Simulation summary

1. m-hafnium(IV) oxide, V(Hf)–H(i) complex, spin state with total moment 1 μB for defect charge 0 and 0 μB for defect charge -1: DD-r²SCAN (remark: the host also self-traps holes; from an extrapolated curve; such barriers missed their lab check, and real ones can be far lower) classical hole-capture energy barrier from the crossing of the configuration-coordinate curves, initial charge -1 0.10 eV